DFT results

HSE06 hybrid DFT predicts that substitutional B on a threefold-coordinated Si site with three Si neighbors near the HfSiO4/Si(001) interface (interface 2 (lower Si(001) face in contact with HfSiO4), 0.6 Å into the Si) (remark: one site in one model; not checked against measurements) has a passivation reaction energy (negative if exothermic) exchanging atoms with α-rhombohedral B and Si (Fermi level at mid-gap of Si) of 0.45 eV.